DFT results

GGA-PBEsol predicts that ordered LaP$_{0.8}$As$_{0.2}$ [Immm, no. 71] has a D(E) averaged from about 0.2 eV below to about 0.2 eV above E$_F$ of 0.123 states/eV per atom, a shear modulus (VRH average) of 45.20 GPa, an E$_{VRH}$ of 113.2 GPa, a ν$_H$ of 0.253, a v$_L$ (polycrystal) of 4.992 km/s and a polycrystalline shear wave velocity of 2.872 km/s. GGA-PBEsol gives the (110) surface plane of Rh$_2$AgSi [P4/mmm, no. 123] (8.1 Å film) a D(E) averaged from about 0.2 eV below to about 0.2 eV above E$_F$ of 0.752 states/eV per atom. r²SCAN gives the (110) surface of PdAu8 [I4/mmm] (12.2 Å film) (remark: doubtful) a D(E) averaged from about 0.2 eV below to about 0.2 eV above E$_F$ of 0.254 states/eV per atom. HSE gives the (11-20) surface of Ti2GaC MAX phase [P63/mmc] (4.6 Å film) a D(E) averaged from about 0.2 eV below to about 0.2 eV above E$_F$ of 0.442 states/eV per atom. GGA-PBEsol predicts that a (001) slab of MgZrSb (about 7 Å thick (on the ordered crystal's own axes), with Y for the outermost Mg) has a D(E) averaged from about 0.2 eV below to about 0.2 eV above E$_F$ of 0.999 states/eV per atom. HISS predicts that a (100) slab of SrAu$_4$ZnIn (about 7 Å thick) has a D(E) averaged from about 0.2 eV below to about 0.2 eV above E$_F$ of 0.301 states/eV per atom. HSE gives HfZrTi2N4 [P4mm] a D(E) averaged from about 0.2 eV below to about 0.2 eV above E$_F$ of 0.321 states/eV per atom. BLYP gives the (10$\bar{1}$1) surface plane of Ir$_3$Cu$_2$ [R$\bar{3}$m, no. 166] (6.9 Å film) a D(E) averaged from about 0.2 eV below to about 0.2 eV above E$_F$ of 1.120 states/eV per atom. HSE predicts that Ti$_3$TaAl$_2$C$_2$ [P3m1, no. 156] has a D(E) averaged from about 0.2 eV below to about 0.2 eV above E$_F$ of 0.262 states/eV per atom. GGA-PBEsol predicts that GeSi$_6$C [R3m, no. 160] has a D(E) averaged from about 0.2 eV below to about 0.2 eV above E$_F$ of 0.058 states/eV per atom. r²SCAN gives a (10$\bar{1}$0) slab of Nb$_6$CN$_2$ (about 9 Å thick (on the ordered crystal's own axes), with Ta for the outermost Nb) a D(E) averaged from about 0.2 eV below to about 0.2 eV above E$_F$ of 0.624 states/eV per atom. r²SCAN predicts that the (10$\bar{1}$0) surface plane of TaCrN [P31m, no. 157] (4.4 Å film) has a D(E) averaged from about 0.2 eV below to about 0.2 eV above E$_F$ of 0.448 states/eV per atom and an electron spin polarization in an energy window around E$_F$ of 43.05 %. r2SCAN+SOC predicts that the (11-20) surface of BaLaAl2Ge2 [P-3m1] (8.6 Å film) has a D(E) averaged from about 0.2 eV below to about 0.2 eV above E$_F$ of 0.429 states/eV per atom. GGA-PBEsol predicts that the (010) surface plane of Hf$_3$NbCN$_2$ [Imm2, no. 44] (6.8 Å film) has a D(E) averaged from about 0.2 eV below to about 0.2 eV above E$_F$ of 0.430 states/eV per atom. r2SCAN+rVV10 gives the (101) surface of Ba2Cu3BiO6 [P4/mmm] (3.7 Å film) a D(E) averaged from about 0.2 eV below to about 0.2 eV above E$_F$ of 1.180 states/eV per atom. GGA-PBEsol gives the (11$\bar{2}$0) surface plane of Ti$_2$GaN [R3m, no. 160] (5.9 Å film) a D(E) averaged from about 0.2 eV below to about 0.2 eV above E$_F$ of 0.714 states/eV per atom.